DFT results

formula	case	functional	remark	central atom–ligand distance d(Se–C) [Å]	Se–N interatomic distance [Å]	carbon–selenium–nitrogen angle [deg]
gaseous SeMe(NiPr2)⁺	doublet, cation of: (diisopropylamido)(methyl)selenium	ωB97X-D3(BJ)	the ion is at best metastable	1.919	1.776	103